Calculated properties

## Li2InAlSe4 (I-4), Hg at the Al position (Hg_Al), 1 in 4
PBEsol results
remark: doubtful
net spin moment of the cell: 0.384 μB
largest spin moment on one atom: 0.034 μB

## hcp In, (0001) surface, 13.2 Å film
PBEsol results
surface energy: 0.47 J/m2
lab value: In (phase not stated): mean surface energy 0.674 J/m² (high temperature, printed temperature unit doubtful)

## BN (P-6m2), neutral Li interstitial (Li_i), 48-atom cell
LDA results
remark: doubtful: the moment doesn't fit the electron count, so bands are partly filled on this k-mesh
net spin moment of the cell: 0.724 μB
largest spin moment on one atom: 0.050 μB

## InGaAlN3 (P2_1), (100) surface, 4.9 Å film
revPBE+D3(BJ) results
calculated band gap: 0.91 eV

## Ga4PAs2Sb (Cm), (010) surface, 4.1 Å film
PBE results
surface energy: 0.40 J/m2

## HfTaNb2C4 (P4mm), neutral Nb-site vacancy (V_Nb) (site 1 of 2), 32-atom cell, from the pure elements
PBEsol results
formation energy: 5.23 eV

## BiSbI6 (R3), 2D form, 1 layer
revPBE+D3 results
electron effective mass: 0.42 m_e

## Na2Pb7 (P-3m1)
PBEsol results
density of states within about 0.4 eV of the Fermi level: 0.528 states/eV per atom

## HfTaTe4 (P-3m1), neutral Hf-site vacancy (V_Hf), 24-atom cell
r2SCAN+D3(BJ) results
mean outward shift of the defect site's first shell of neighbours: -0.048 Å
largest shift of a host atom: 0.052 Å

## MnP-type CrP (Pnma), (001) surface, 8.9 Å film
PBE results
remark: doubtful
work function: 4.95 eV

## Mg5ZnO6 (Cmmm), neutral Mg-site vacancy (V_Mg) (site 3 of 3), 24-atom cell
LAK results
net spin moment of the cell: 2 μB
largest spin moment on one atom: 0.247 μB

## Heusler Co2MnGa (Fm-3m), (110) surface, 4.0 Å film
PET-OMat-S (machine-learned potential) results
surface energy: 2.00 J/m2